Simulation summary

[one-shot HSE06 on r²SCAN+rVV10 orbitals and geometries] vacuum-separated HfO2 (001) slab containing 6 cation layers and constructed from the monoclinic structure (space group P21/c), 1×2 cell, bare (remark: this method missed its lab check; the k-mesh can miss a band edge): average bulk-referenced IP of the two surfaces = 8.80 eV
[r²SCAN+rVV10] freestanding (010)-oriented antipolar Pbca ZrO2 thin film with a thickness of 4 cation layers, indexed on a 10.1 × 5.3 × 5.1 Å cell, bare (remark: not checked against measurements; the k-mesh can miss a band edge): mean ionization potential (IP) of the top and bottom surfaces = 8.16 eV, electron affinity E_vac − EC (avg. of both sides) = 4.47 eV, calculated bandgap energy (counting any surface states) = 3.69 eV